Compound & Symmetry & System & Method & Result \\
\hline
ordered Sc$_{0.5}$In$_{0.5}$N & R-3m & - & DFT-r2SCAN & formation enthalpy -1.06 eV/atom \\
InBN2 & P-4m2 & +1.5% uniaxial strain along [001] & DFT-r2SCAN & a-axis lattice constant 2.920 Å; c 4.730 Å; mass density 6.326 g/cm^3; average nearest-neighbor distance 1.787 Å; minimum first-shell coordination distance d$_{min}$ of B 1.675 Å; longest B–X distance (X = first-shell neighbor) 1.675 Å \\
AgFeSe2 & I-42d & on the lattice of AgFeS2 & DFT-PBEsol & D(E) averaged from about 0.2 eV below to about 0.2 eV above E$_F$ 0.483 states/eV per atom; largest local magnetic moment (spin contribution) 2.335 μ_B \\
BaAgI$_2$Br & C2 & - & DFT-PBEsol & formation enthalpy -1.40 eV/atom \\